Simulation summary

Br8 Cd1 Sr3 [C222, No. 21] / r²SCAN+rVV10 / Cd–Br nearest-neighbor distance 2.77 Å / Sr–Br nearest-neighbor distance 2.99 Å
Ac5 Al5 Tl1 [P-6m2, No. 187] / DFT (r2SCAN) / nearest-neighbour spacing d(Al–Al) 2.78 Å / Ac–Al nearest-neighbor distance 3.28 Å / Ac–Tl nearest-neighbor distance 3.39 Å
Na3NpO4(O2) [P21/c] / DFT (r2SCAN) / nearest-neighbour spacing d(O–O) 1.47 Å / Np–O nearest-neighbor distance 1.88 Å / Na–O nearest-neighbor distance 2.32 Å
Ba1 In6 Pd6 [Immm, No. 71] / DFT (r2SCAN) / Pd–In nearest-neighbor distance 2.78 Å / nearest-neighbour spacing d(Pd–Pd) 2.83 Å / nearest-neighbour spacing d(In–In) 2.90 Å / Ba–In nearest-neighbor distance 3.19 Å
K1 O10 V4 [Cm, No. 8] / r²SCAN+U / V–O nearest-neighbor distance 1.58 Å / K–O nearest-neighbor distance 2.74 Å
Cr6 Mn2 V1 [C2/m, No. 12] / DFT (r2SCAN) / nearest-neighbour spacing d(Cr–Cr) 2.45 Å / Cr–Mn nearest-neighbor distance 2.55 Å / V–Mn nearest-neighbor distance 2.57 Å
Cu1 O6 Sb1 Sn1 [P42nm, No. 102] / DFT (r2SCAN) / Sb–O nearest-neighbor distance 1.98 Å / Cu–O nearest-neighbor distance 1.99 Å / Sn–O nearest-neighbor distance 2.04 Å
PdCm4O7 [P-1, No. 2] / DFT (r2SCAN) / Pd–O nearest-neighbor distance 2.03 Å / dNN(Cm–O) 2.28 Å
Zr3Pt4Sb4 [I-42m] / DFT (r2SCAN) / Zr–Pt nearest-neighbor distance 2.68 Å / Pt–Sb nearest-neighbor distance 2.72 Å
Ag1 Cu2 F8 In1 [I-4, No. 82] / DFT (r2SCAN) / Cu–F nearest-neighbor distance 1.90 Å / In–F nearest-neighbor distance 2.14 Å / Ag–F nearest-neighbor distance 2.39 Å
C8H15N3O2S [P-1, No. 2] / r²SCAN+rVV10 / H–N nearest-neighbor distance 1.02 Å / C–H nearest-neighbor distance 1.08 Å / C–O nearest-neighbor distance 1.25 Å / C–N nearest-neighbor distance 1.36 Å / C–S nearest-neighbor distance 1.69 Å
K2 Na1 O4 [Ibam, No. 72] / DFT (r2SCAN) / nearest-neighbour spacing d(O–O) 1.42 Å / Na–O nearest-neighbor distance 2.37 Å / K–O nearest-neighbor distance 2.73 Å
Dy(IO3)3·2H2O [P-1, No. 2] / r²SCAN+rVV10 / H–O nearest-neighbor distance 0.97 Å / I–O nearest-neighbor distance 1.80 Å / Dy–O nearest-neighbor distance 2.33 Å
YHf2Zn9 [R-3m] / DFT (r2SCAN) / nearest-neighbour spacing d(Zn–Zn) 2.54 Å / Hf–Zn nearest-neighbor distance 2.97 Å / Y–Zn nearest-neighbor distance 3.01 Å
Ag4 Ca5 Ge1 [P4/mmm, No. 123] / DFT (r2SCAN) / Ca–Ge nearest-neighbor distance 3.13 Å / Ca–Ag nearest-neighbor distance 3.17 Å
Sc2PtAl3 [P63/mmc] / DFT (r2SCAN) / Pt–Al nearest-neighbor distance 2.62 Å / Sc–Al nearest-neighbor distance 3.05 Å